Calculated properties

formula, space group, case, method, remark, energy of substitution [eV]
hexagonal ordered W0.5Mo0.5Te2, "P-6m2, No. 187", "Nb_Mo center, on 1 of 4 sublattice sites", PET-MAD-S 1.6+D3(BJ) (machine-learned potential), -, -0.88
Cr5P4I4, P3m1, "Te substituting for I (3-fold site), 1 in 8", r2SCAN, doubtful: it includes the strain energy of another functional's geometry, 0.86
pyrochlore La2Ti2O7, -, "Sb_Ti center, on 1 of 8 sublattice sites", PBEsol, doubtful, 5.91
W2Mo2S3Se5, P3m1, "Bi substituting for W (next to 6 Se), 1 in 6", revPBE, doubtful: it includes the strain energy of another functional's geometry, 4.79
trigonal ordered Mg0.5Zn0.5O, "P3m1, No. 156", "N_O center (site 6 of 6), on 1 of 18 sublattice sites", PBE, doubtful: it includes the strain energy of another functional's geometry, 4.54
cubic BaRh2, "Fd-3m, No. 227", "Sr_Ba center, on 1 of 8 sublattice sites", PBEsol, -, -0.34
orthorhombic TiMoSi4, "F222, No. 22", "Nb_Mo center, on 1 of 6 sublattice sites", LDA, doubtful: it includes the strain energy of another functional's geometry, -0.26
PtHgSn, F-43m, "Zn substituting for Pt, 1 in 8", SevenNet-0 (machine-learned potential), -, 0.65
cubic Ge3As4, "I-43d, No. 220", "Al_Ge center, on 1 of 12 sublattice sites", r2SCAN, -, -0.55
rhombohedral ordered ScIn0.5Ga0.5O3, "R3, No. 146", "Si_Ga center, on 1 of 4 sublattice sites", PBEsol, -, -0.37
trigonal HgS, "P3221, No. 154", "Bi_S center, on 1 of 12 sublattice sites", r2SCAN, doubtful: it includes the strain energy of another functional's geometry, 1.50
ScNi2, Fd-3m, "Ta substituting for Sc, 1 in 8", PET-OMat-S (machine-learned potential), -, 1.07
rhombohedral Ga3Al4P7, "R3m, No. 160", "Zn_Ga center (site 3 of 3), on 1 of 9 sublattice sites", PBEsol, -, 1.07
InGa3S4, P3m1, "As substituting for S (site 2 of 4), 1 in 16", PBE+D3(BJ), -, 2.31
defect chalcopyrite CdGa2Se4, "I-4, No. 82", "Bi_Cd center, on 1 of 5 sublattice sites", PBE, -, 2.03
monoclinic ordered In0.2Al0.8Sb, "Cm, No. 8", "Ti_Al center (site 3 of 4), on 1 of 12 sublattice sites", PET-OMat-S (machine-learned potential), -, 0.96
TiSSe, -, "As_S center in a sheet, on 1 of 12 sublattice sites", PET-OMat-S (machine-learned potential), -, 1.89
monoclinic ordered AlSe0.625S0.375, "Pm, No. 6", "Sn_Al center (site 7 of 8), on 1 of 16 sublattice sites", LDA, doubtful: it includes the strain energy of another functional's geometry, 1.60
trigonal MgZn2O3, "P3m1, No. 156", "Y_Mg center (site 1 of 2), on 1 of 6 sublattice sites", WC, doubtful: it includes the strain energy of another functional's geometry, -0.55
monoclinic ordered Sn0.4Ge0.6, "Cm, No. 8", "Al_Ge center (site 6 of 6), on 1 of 18 sublattice sites", PBEsol, -, 0.29
B6As, R-3m, "Ge substituting for B (next to 6 B), 1 in 24", MACE-MPA-0 (machine-learned potential), -, 2.00
monoclinic ordered Ge1.5Si1.5N4, "Pm, No. 6", "O_N center (site 3 of 8), on 1 of 16 sublattice sites", PBEsol, -, 0.54
L11 PtPd, -, "Au_Pt center, on 1 of 16 sublattice sites", PBE, -, 0.23
triclinic ordered Ge0.1875Si0.8125, "P1, No. 1", "Ga_Si center (site 4 of 13), on 1 of 26 sublattice sites", PBE, doubtful: it includes the strain energy of another functional's geometry, 0.55
orthorhombic ThWB4, "Cmmm, No. 65", "Mn_W center, on 1 of 4 sublattice sites", r2SCAN, -, 0.04
cubic Nb2Cd3P4, "P-43m, No. 215", "Mg_Cd center, on 1 of 12 sublattice sites", PET-MAD-S 1.6 (machine-learned potential), -, -0.87
orthorhombic LaAu, "Cmcm, No. 63", "Y_La center, on 1 of 12 sublattice sites", r2SCAN, -, -0.02
rhombohedral ordered Hf0.5Zr0.5C, "R-3m, No. 166", "Y_Zr center, biaxially strained by +1% in the (0001) plane ({111} in cubic notation), substituted fraction 1/8", AM05, doubtful: it includes the strain energy of another functional's geometry, 1.73
tetragonal ZrO2, -, "F_O center, on 1 of 16 sublattice sites", PBEsol, -, 1.52
tetragonal KLaTi2O6, "P4/mmm, No. 123", "Hf_La center, on 1 of 4 sublattice sites", SevenNet-l3i5 (machine-learned potential), doubtful: the cell's symmetry or starting geometry may have kept it from a lower structure, 2.43
C54 TiSi2, "Fddd, No. 70", "Hf_Ti center, on 1 of 12 sublattice sites", PBE, -, 0.35
tetragonal FeNi2, "I4/mmm, No. 139", "Ru_Fe center, on 1 of 9 sublattice sites", PBE, -, 0.66